First-principles data

Rh6ScSi3P (P-6m2) by r2SCAN => mass per unit volume 8.39 g/cm3, cohesive energy of the solid 5.89 eV/atom, DOS at the Fermi level 0.29 per eV per atom
Na5LiBi2 (P4/nmm) by r2SCAN+rVV10 => mass per unit volume 4.39 g/cm3, ΔE vs. competing phases 13 meV atom⁻¹, cohesive energy of the solid 2.06 eV/atom
NbTaCl2F6 (C2) by r2SCAN+rVV10 => calculated energy gap 1.81 eV
TaGdEu2O6 (P2_1/c) by PBE => ΔHf -3.12 eV/atom